First-principles data

[r2SCAN meta-GGA] Cu (Fm-3m), free-standing 0.62 nm thick (111) film, 3 atomic layers, with 9 F atoms/nm² adsorbed in an ordered layer on the top face, 300 K, current along [10-1] (remark: not checked against measurements): ballistic Landauer conductance per width = 6.28 G₀/nm, G_ballistic/A = 0.786 ×10¹⁵ S/m², Sharvin conductance per unit area relative to the bulk value = 0.669, (σ/τ)/(σ/τ)_bulk at equal constant τ = 0.459, ballistic conductance normalized to the clean-film value in the same crystallographic direction = 0.603
[r2SCAN meta-GGA] Mo (Im3̄m), unsupported (100) film with a thickness of 2.37 nm, made, 15 monolayers, 300 K, transport along [001] (remark: not checked against measurements): Sharvin conductance per unit width with E_F shifted by -0.2 eV = 22.6 G₀/nm, Sharvin conductance per unit width with E_F shifted by -0.1 eV = 22.4 G₀/nm, Sharvin conductance per unit width with E_F shifted by +0.1 eV = 25.1 G₀/nm, Sharvin conductance per unit width with E_F shifted by +0.2 eV = 28.2 G₀/nm
[r2SCAN meta-GGA] Rh (Fm3̄m), unsupported (110) film with a thickness of 0.67 nm, made, 5 atomic layers thick, top surface covered by an ordered hydrogen overlayer at 9.8 atoms nm⁻², T = 300 K, current ∥ [11̄0] (remark: not checked against measurements; magnetic here, unlike the bulk, perhaps spuriously; functionals differ widely on its moments): Sharvin conductance per unit width with E_F shifted by -0.2 eV = 13.2 G₀/nm, Sharvin conductance per unit width with E_F shifted by -0.1 eV = 13.0 G₀/nm, Sharvin conductance per unit width with E_F shifted by +0.1 eV = 13.2 G₀/nm, Sharvin conductance per unit width with E_F shifted by +0.2 eV = 13.7 G₀/nm
[r2SCAN meta-GGA] RhAl (Pm-3m), free-standing 2.32 nm thick (110) film, 11 atomic layers, 300 K, current along [001] (remark: not checked against measurements): ballistic Landauer conductance per width = 15.3 G₀/nm, G_ballistic/A = 0.511 ×10¹⁵ S/m², Sharvin conductance per unit area relative to the bulk value = 1.09, (σ/τ)/(σ/τ)_bulk at equal constant τ = 0.920
[r2SCAN meta-GGA] molybdenum silicide (MoSi₂) (I4/mmm), unsupported (101) film with a thickness of 0.59 nm, made, 6 atomic planes, both sides ending in Si 0.99 Å above the adjacent Mo plane as cut, ordered H overlayer adsorbed on the upper side at 7.4 atoms nm⁻², current in the [11̄1̄] direction at 300 K (remark: not checked against measurements): ballistic Landauer conductance per width = 2.81 G₀/nm, G_ballistic/A = 0.368 ×10¹⁵ S/m², Sharvin conductance per unit area relative to the bulk value = 2.72, (σ/τ)/(σ/τ)_bulk at equal constant τ = 1.48, ballistic conductance normalized to the clean-film value in the same crystallographic direction = 0.608
[PBEsol on rescaled r2SCAN geometries] NiSi (Pnma), free-standing 3.06 nm thick (001) film, 44 atomic layers, both faces Si-terminated and cut 0.59 Å above the next Ni layer, 300 K, current along [100] (remark: not checked against measurements; a slightly lower magnetic state may exist): Sharvin conductance per unit width with E_F shifted by -0.2 eV = 19.2 G₀/nm, Sharvin conductance per unit width with E_F shifted by -0.1 eV = 20.9 G₀/nm, Sharvin conductance per unit width with E_F shifted by +0.1 eV = 22.1 G₀/nm, Sharvin conductance per unit width with E_F shifted by +0.2 eV = 24.9 G₀/nm
[PBEsol on rescaled r2SCAN geometries] intermetallic NiAl (Pm3̄m), unsupported (111) film with a thickness of 1.07 nm, made, 13 atomic layers, Al-terminated on both sides, ordered O adlayer of 7.1 atoms/nm² on the top surface, T = 300 K, transport along [12̄1] (remark: not checked against measurements): Sharvin conductance per unit width with E_F shifted by -0.2 eV = 6.77 G₀/nm, Sharvin conductance per unit width with E_F shifted by -0.1 eV = 7.46 G₀/nm, Sharvin conductance per unit width with E_F shifted by +0.1 eV = 6.65 G₀/nm, Sharvin conductance per unit width with E_F shifted by +0.2 eV = 6.93 G₀/nm
[PBEsol + non-self-consistent spin-orbit coupling on rescaled r2SCAN geometries] platinum silicide (PtSi) (Pnma), unsupported (010) film with a thickness of 0.18 nm, made, 1 atom thick, at 300 K, current in the [001] direction (remark: not checked against measurements; as cut, the layer is separate chains rather than a bonded sheet; partly reconstructed from the ideal cut): Sharvin conductance per unit width with E_F shifted by -0.2 eV = 1.69 G₀/nm, Sharvin conductance per unit width with E_F shifted by -0.1 eV = 1.26 G₀/nm, Sharvin conductance per unit width with E_F shifted by +0.1 eV = 0.589 G₀/nm, Sharvin conductance per unit width with E_F shifted by +0.2 eV = 0.678 G₀/nm
[PBEsol + non-self-consistent spin-orbit coupling on rescaled r2SCAN geometries] Os (P6₃/mmc), unsupported (112̄0) film with a thickness of 1.78 nm, made, 13 monolayers, 300 K, transport along [0001] (remark: not checked against measurements; the relaxation wasn't fully converged; functionals differ widely on its moments): Sharvin conductance per unit width with E_F shifted by -0.2 eV = 17.5 G₀/nm, Sharvin conductance per unit width with E_F shifted by -0.1 eV = 17.7 G₀/nm, Sharvin conductance per unit width with E_F shifted by +0.1 eV = 17.9 G₀/nm, Sharvin conductance per unit width with E_F shifted by +0.2 eV = 17.7 G₀/nm
[r2SCAN on rescaled PBEsol geometries] Co (P63/mmc), free-standing 1.19 nm thick (0001) film, 6 atomic layers, 300 K, current along [11-20] (remark: not checked against measurements; a lower magnetic state may have been missed): Sharvin conductance per unit width with E_F shifted by -0.2 eV = 15.6 G₀/nm, Sharvin conductance per unit width with E_F shifted by -0.1 eV = 15.0 G₀/nm, Sharvin conductance per unit width with E_F shifted by +0.1 eV = 16.9 G₀/nm, Sharvin conductance per unit width with E_F shifted by +0.2 eV = 18.2 G₀/nm
[RPBE on rescaled r2SCAN geometries] molybdenum phosphide (MoP) (P6̄m2), unsupported (0001) film with a thickness of 1.75 nm, made, conduction along [112̄0] at 300 K, 11 layers of atoms, each face ending in molybdenum (remark: not checked against measurements): ballistic Landauer conductance per width = 13.5 G₀/nm, G_ballistic/A = 0.596 ×10¹⁵ S/m², Sharvin conductance per unit area relative to the bulk value = 0.987, (σ/τ)/(σ/τ)_bulk at equal constant τ = 0.638
[PBEsol + non-self-consistent spin-orbit coupling on rescaled r2SCAN geometries] tungsten silicide (WSi₂) (I4/mmm), unsupported (101) film with a thickness of 1.19 nm, made, 12 atomic planes, Si termination top and bottom, bulk-truncated d_12(Si–W) = 0.99 Å, 300 K, I ∥ [010] (remark: not checked against measurements): Sharvin conductance per unit width with E_F shifted by -0.2 eV = 9.11 G₀/nm, Sharvin conductance per unit width with E_F shifted by -0.1 eV = 8.43 G₀/nm, Sharvin conductance per unit width with E_F shifted by +0.1 eV = 6.56 G₀/nm, Sharvin conductance per unit width with E_F shifted by +0.2 eV = 5.11 G₀/nm
[r2SCAN meta-GGA] Ir (Fm3̄m), unsupported (110) film with a thickness of 0.68 nm, made, 5 atomic layers thick, top surface covered by an ordered nitrogen overlayer at 9.5 atoms nm⁻², T = 300 K, current ∥ [001] (remark: not checked against measurements; the adsorbed layer is unstable against desorbing as molecules): ballistic Landauer conductance per width = 8.25 G₀/nm, G_ballistic/A = 0.938 ×10¹⁵ S/m², Sharvin conductance per unit area relative to the bulk value = 0.464, (σ/τ)/(σ/τ)_bulk at equal constant τ = 0.173
[r2SCAN meta-GGA] Ru (P6₃/mmc), unsupported (0001) film with a thickness of 2.99 nm, made, 14 atomic layers thick, top surface covered by an ordered nitrogen overlayer at 7.9 atoms nm⁻², T = 300 K, current ∥ [112̄0] (remark: not checked against measurements): ballistic Landauer conductance per width = 49.1 G₀/nm, G_ballistic/A = 1.27 ×10¹⁵ S/m², Sharvin conductance per unit area relative to the bulk value = 0.873, (σ/τ)/(σ/τ)_bulk at equal constant τ = 0.655, ballistic conductance normalized to the clean-film value in the same crystallographic direction = 0.847
[RPBE on rescaled r2SCAN geometries] intermetallic PtAl (P2₁3), unsupported (100) film with a thickness of 0.49 nm, made, slab of 4 atomic layers ending in Al/Pt on each side, both truncated 0.92 Å above the next Al/Pt plane, 300 K, current flow along the in-plane <100> axis of higher conductance (remark: not checked against measurements): Sharvin conductance per unit width with E_F shifted by -0.2 eV = 5.64 G₀/nm, Sharvin conductance per unit width with E_F shifted by -0.1 eV = 5.33 G₀/nm, Sharvin conductance per unit width with E_F shifted by +0.1 eV = 4.42 G₀/nm, Sharvin conductance per unit width with E_F shifted by +0.2 eV = 4.50 G₀/nm
[RPBE on rescaled r2SCAN geometries] niobium arsenide (NbAs) (I4₁md), unsupported (001) film with a thickness of 0.59 nm, made, 4 atomic layers thick, inequivalent surfaces, Nb-terminated top covered by an ordered oxygen overlayer at 8.3 atoms nm⁻², T = 300 K, current ∥ the more conductive in-plane ⟨100⟩ axis (remark: not checked against measurements): ballistic Landauer conductance per width = 3.78 G₀/nm, G_ballistic/A = 0.494 ×10¹⁵ S/m², Sharvin conductance per unit area relative to the bulk value = 9.23, (σ/τ)/(σ/τ)_bulk at equal constant τ = 9.35, ballistic conductance normalized to the clean-film value in the same crystallographic direction = 1.06